formula; space group; functional; result
Ta4GaC2P; P-6m2; DFT-r2SCAN; "nearest neighbours (Ta–C) 2.18 Å; nearest neighbours (Ta–P) 2.54 Å; nearest neighbours (Ta–Ga) 2.80 Å"
La2MgPd; No. 123; DFT-r2SCAN; "wavelength (dip in reflectance) 540 nm; reflectance (dip in reflectance) 49 %"
Y3CoZn; P-1; DFT-r2SCAN; largest spin moment within a sphere 1.31 μB
Sc3SeS3; No. 214; DFT-r2SCAN; bulk modulus 70 GPa